Simulation summary

Y6C2N (space group #12) / r2SCAN+rVV10 / volume per atom: 22.1 Å3/atom
GdRuSb2 (space group P4/nmm) / r2SCAN / volume per atom: 23.4 Å3/atom